DFT results

Within r²SCAN, NiRh2Se4 in C2/m is found to have a ratio of Se(p) PDOS to total DOS at E_F of 48 %.